When TiO2 (phase not stated) is measured, the band gap is 3.0 eV (298 K). According to PBEsol0, TiO2 [P3121, #152] has a calculated bandgap energy of 5.78 eV. According to DFT (r2SCAN), SnGeSe4 [P-3m1, #164] has a calculated bandgap energy of 0.26 eV. At the DFT (PBEsol) level, RhCo2 [P-3m1] (+2% biaxial strain in the (0001) plane) shows a calculated bandgap energy of 0.00 eV. When HfSiO4 (amorphous) is measured, the band gap is 6.0 eV. According to TASK, HfSiO4 [P21/c, #14] has a calculated bandgap energy of 4.55 eV. According to DFT (PBE), ZnBiF6 [R-3, #148] (+2.4% uniaxial strain along [0001], other dimensions held) has a calculated bandgap energy of 0.00 eV. According to DFT (PBEsol), TaNbO5 [I4mm, #107] has a calculated bandgap energy of 1.23 eV. According to AM05, Tl2ClBr [P4mm] has a calculated bandgap energy of 2.01 eV. According to DFT (PBEsol), Mn6GaSn [P-6m2] (+1.6% uniaxial strain along [0001], other dimensions held) has a calculated bandgap energy of 0.00 eV. At the r2SCAN0 level, MgAl2SiO6 [P-3m1, #164] (+3% biaxial strain in the (0001) plane, other dimensions held) shows a calculated bandgap energy of 3.40 eV. In experiments on unstrained H2O (ice, P63/mmc), the optical gap is 7.4 eV (ultraviolet absorption edge). At the GW (G0W0 from PBE) level, ice VIII (H2O) (-1% biaxial strain in the (001) plane) shows a calculated bandgap energy of 8.66 eV. According to DFT (r2SCAN), ZrTi2Nb2N5 [Imm2] has a calculated bandgap energy of 0.00 eV. At the DFT (PBE) level, Co4GeSi3 [R3, #146] (-1.5% biaxial strain in the (0001) plane) shows a calculated bandgap energy of 0.00 eV. At the DFT (PBEsol) level, GeGaSb3Te7 [P3m1, #156] shows a calculated bandgap energy of 0.00 eV. According to PBE+D3(BJ), K3TeF [Pm-3m, #221] has a calculated bandgap energy of 2.52 eV. According to PBE+D3(BJ), CuHFCl [R3m, #160] has a calculated bandgap energy of 1.14 eV. According to WC, Ge2Sb2S5 [Cm, #8] has a calculated bandgap energy of 0.19 eV.